First-principles data

optB88-vdW gives NbVW2S7Se (Pm) a mixing energy relative to Nb₂W₂S₇Se and V₂W₂S₇Se in the Pm structure of 9.195 meV atom⁻¹.